Calculated properties

According to optB86b-vdW, an antiparallel stack of one upper MgBr2 layer and one lower GaSe layer with the AbbA BaC stacking pattern (sites lettered from the bottom, anions in capitals, strained to a common lattice) (remark: not checked against measurements) has a VBM energy with the top-side vacuum level set to zero of -5.817 eV and an E_C − E_vac,top of -3.974 eV.
According to DFT (r2SCAN), a Ga vacancy with added 2 H near the interface of SiO2 on the polar faces of GaN (3.3 Å into the GaN from interface 1, the Ga face, (0001), of GaN against SiO2) (remark: one site in one model; not checked against measurements) has an energy required to remove 2 H as free atoms, with the charge staying at 0 of 9.38 eV, an energy required to remove 2 H as free atoms, with the charge staying at -1 of 9.54 eV, a binding energy relative to 2 free H atoms (positive if bound), Fermi level at mid-gap of GaN of 9.53 eV and a dissociation energy into 2 free H atoms, Fermi level at the CBM of GaN of 7.66 eV.
At the DFT (r2SCAN) level, Ti on Hf's site in HfZrO4 in Pc (net spin 1 μB at charge -1 and 2 μB at charge -2) (remark: the host also self-traps holes; such values missed their lab check) shows a luminescence band width at 0 K for capture of a hole by the defect with charge -2 of 0.51 eV.
According to HSE06 on r²SCAN geometries, a Ga atom (bonded to 5 O; 2.49 Å from the defect) at interstitial H (charge +1; as a hydroxyl; nearest metals Ga at 2.5 Å, Ga at 2.5 Å, Zn at 2.6 Å, In at 2.7 Å and In at 2.7 Å) in amorphous In-Ga-Zn oxide (In:Ga:Zn = 2:1:2) (remark: such values missed their lab check; a learned potential made the glass; includes a lasting rearrangement of the glass) has a ⁷¹Ga QCC (C_Q) of -12.2 MHz.
According to r²SCAN+rVV10 + spin-orbit coupling, Al on S's site in free-standing monolayer 1T-HfS2 (remark: a shallow level, mostly set by the cell's size; depends on the cell's size; such values missed their lab check) has a (1+/0) donor level above the valence band of 1.25 eV, a (1+/0) donor level below the conduction band of 0.31 eV and a charge-state transition energy E(+1/0) on the absolute vacuum scale of -5.39 eV.
According to PBEsol ΔSCF on r²SCAN+rVV10 geometries, an N atom (in C12H29N3Ta; bonded to 2 C and Ta, and to Ga of the surface) of the adsorbed product of the step O-H* + Ta(NtBu)(NEt2)3 → O-Ta(NtBu)(NEt2)2* + HNEt2 on OH-terminated amorphous InGaZnO4 (6.9 OH nm⁻²) (coverage 0.86 per nm²) (remark: not checked against measurements; one small patch, and a learned potential made the glass; the surface is metastable, as it has a lower form; the product may have lower forms) has a N 1s chemical shift referenced to N bonded to 2 C and Ta in gaseous tert-butylimidotris(diethylamido)tantalum of 0.41 eV.
At the binary-encounter-Bethe (BEB) theory on Hartree-Fock orbitals with an ωB97M-V threshold level, gaseous SiI(NMe2)3 (name: tris(dimethylamino)iodosilane) (remark: not checked against measurements) shows an electron-impact TICS at 10 eV of 0.631 Å², an electron-impact TICS at 12 eV of 2.25 Å², an electron-impact TICS at 15 eV of 5.12 Å² and an electron-impact TICS at 20 eV of 11.5 Å².
According to r²SCAN+rVV10, the ligand transfer F* + Al(C2H5)3 → C2H5* + AlF(C2H5)2, which hands C2H5 to a top Zr atom (originally bonded to 6 F) on β-phase ZrF4(100) (1.54 nm² cell) (remark: the product has a lower form) has a d(C–Zr) of the new bond in the product of 2.23 Å.
At the rev-vdW-DF2 with HSE06 band edges level, Si on S's site in Ge4SeS3 in P-1 (an ordered alloy, on the 2i site with 3 Ge neighbours at a mean 2.44 Å, with the pure elements as reservoirs) (remark: not checked against measurements) shows an E_form (E_F at midgap) of 2.40 eV and a thermodynamically stable charge state at E_F = E_VBM + E_g/2 of -2 e.
According to ωB97M-V/SMD//B3LYP-D4, the aqueous cleavage of the Si-O bond of SiH3-OH by F⁻ (3 further explicit waters, etchant at 1 mol/L, associative path) (remark: this method missed its lab check; the change with temperature is unreliable; rough, as its top isn't a saddle) has a common logarithm of the transition-state theory (TST) rate per bond per second in 1 molar etchant at 80 °C of -0.5.
At the rev-vdW-DF2 level, the reaction Ru(C6H6)(chd)* → Ru(chd)* + C6H6* on Al-terminated RuAl(100) precovered with 16.1 H per nm² (1.61 nm² cell, chd: 1,3-cyclohexadiene) (remark: this method missed its lab check on clean surfaces' barriers; any barrier to entering the layer is left out; DFT didn't follow the whole path) shows a transition-state energy relative to the gas-phase reactant of -0.44 eV.
According to DFT (r2SCAN), C on N's site with added H near the interface of Si3N4 on the polar faces of GaN (3.9 Å into the GaN from interface 1, the Ga face, (0001), of GaN against Si3N4) (remark: one site in one model; not checked against measurements) has a ΔE_rxn for passivation at E_F = (E_C + E_V)/2 of GaN (molecular H2 reservoir, negative = exothermic) of -0.20 eV.
At the HSE06 on r²SCAN+rVV10 geometries level, B1-phase AlN with Mg occupying 16.7% and Sn occupying 16.7% of cation sites (stress-free, one quasi-random Al32Mg8Sn8N48 cell) (remark: this method missed its lab check) shows a calculated VBM–CBM gap (counting any defect levels) of 4.15 eV.
At the r²SCAN on r²SCAN+rVV10 geometries level, a Ti atom (bonded to 4 O, and to O of the surface) of intact adsorbed Ti(OiPr)4 on bare (100) face of MgO (coverage 0.57 per nm²) shows a ground-state Bader charge of Ti of 2.24 e.
According to RPBE at r²SCAN's lattice, the F_{i}-S_{N} complex in wurtzite GaN (charge 0, Cs symmetry) has a mean F–Ga distance (defect F to 2 Ga neighbours) of 2.016 Å.
At the DFT (r2SCAN) level, In diffusion along the Σ11 (113)[1-10] symmetric tilt grain boundary in fcc Ir (remark: this method missed its lab check) shows a Q along [1-10] (formation + migration) of 2.71 eV, a Q along [33-2] (formation + migration) of 3.62 eV, an activation energy difference relative to bulk diffusion, along the easiest direction of -1.23 eV and a segregation-corrected activation energy difference, Q_gb + E_seg − Q_bulk (easiest direction) of -1.69 eV.
According to r²SCAN ΔSCF on r²SCAN+rVV10 geometries, a Cl atom (bonded to Ti) of intact adsorbed TiCl4 on bare anatase-phase TiO2 (101) substrate (coverage 0.86 per nm²) (remark: not checked against measurements) has a chemical shift ΔE_b of the chlorine 2p3/2 binding energy relative to chlorine bonded to titanium in TiCl4 vapour of -2.65 eV, an initial-state component of the Cl 2p3/2 binding energy shift with respect to Cl bound to Ti in gaseous TiCl4 of -1.14 eV and a Cl 2p3/2 core-level shift minus its initial-state part, relative to Cl bonded to Ti in gas-phase TiCl4 of -1.51 eV.
According to r²SCAN with semicore states, an O atom (bonded to 2 In and 1 Ga at 1.91 to 2.12 Å) in amorphous oxide with a metal composition of In:Ga:Zn = 3:2:1 (defect-free, quenched sample 3) (remark: such values missed their lab check; a learned potential made the glass) has a nuclear quadrupole coupling constant C_Q of ¹⁷O of 3.19 MHz.
According to DFT (r2SCAN), diamond (Fd-3m structure) in which boron substitutes for 0.781% of the carbon atoms (1.4×10²¹ impurities per cubic centimeter) (periodic array of neutral dopants, at the undoped r2SCAN lattice, no spin-orbit coupling) (remark: not checked against measurements) has a number of free holes contributed by each dopant atom of 1.
According to PBEsol on r²SCAN+rVV10 geometries, BaTiO3 (perovskite, 8 f.u.) with 1 Zn-for-Ti and 2 Ta-for-Ti substitutions (lowest arrangement found, stress-free, space group Cm, pseudocubic axes a ≤ b ≤ c) (remark: not checked against measurements) has an a-axis Born effective charge averaged over the Ta atoms of 7.76 e, an average Born dynamical charge of Ta along b of 6.99 e, an average dynamical effective charge of tantalum in the c direction of 6.99 e, an a-axis Born effective charge averaged over the Ti atoms of 5.98 e, an average Born dynamical charge of Ti along b of 6.04 e and an average dynamical effective charge of titanium in the c direction of 6.04 e.
At the DFT (r2SCAN) level, the Mg_{Al}-Mg_{Al} complex in theta-Al2O3 (in its lowest form at each charge) (remark: not checked against measurements) shows a charge-state +1 relaxation volume, Fermi level pinned to the valence band edge of 11.2 Å^3 and a relaxation volume ΔV_rel of the +1 charge state, Fermi energy at the conduction band edge of 18.4 Å^3.
At the LAK on r²SCAN geometries level, a Ga atom (bonded to 4 O at 1.82 to 1.96 Å) in In-Ga-O in the amorphous phase (In:Ga at. ratio 1:5) (defect-free, quenched sample 5) (remark: such values missed their lab check; a learned potential made the glass) shows a ⁷¹Ga QCC (C_Q) of 20.3 MHz.
At the hybrid DFT (HSE06) level, B on Al's site next to Ca on Al's site in wurtzite AlN in P63mc (charge 0, spin 1/2, about Cs symmetry, nucleus: B with 3 N at 1.44 to 1.54 Å, part of the defect, 2.84 Å from the atom with the most spin) shows a ¹¹B quadrupolar coupling constant C_Q of 3.42 MHz, a quadrupolar asymmetry parameter η_Q of 0.29, a Voronoi spin population of the atom of -0.001 electrons and a l = 1 component of the spin population in the atom's PAW sphere of -0.004 electrons.
At the hybrid DFT (HSE06) level, the Zr_{Hf} defect in HfO2 in Pca2_1 (charge -1, spin 1/2, about C1 symmetry, nucleus: Hf with 7 O at 2.07 to 2.34 Å, 3.27 Å from the atom with the most spin) (remark: hardly checked against measurements for such a metal; the electron may be partly the host's own; the isotropic part lacks core polarization) shows an isotropic hyperfine coupling constant of ¹⁷⁷Hf of -15.9 MHz and a ¹⁷⁷Hf anisotropic hyperfine parameter b (A∥ = a + 2b) of 2.50 MHz.